Simulation summary

| Compound | Symmetry | Functional | Vzz(Ba) [×10²¹ V/m²] | Ba-site field-gradient asymmetry parameter | Unsigned quadrupole coupling constant (QCC) of Ba [MHz] | Maximum barium nuclear quadrupole resonance (NQR) frequency [MHz] | Vzz(Cu) [×10²¹ V/m²] | Cu-site field-gradient asymmetry parameter |
|---|---|---|---|---|---|---|---|---|
| BaPtCu | No. 187 | r2SCAN | -11.5 | 0.00 | 65.7 | 32.8 | 6.35 | 0.00 |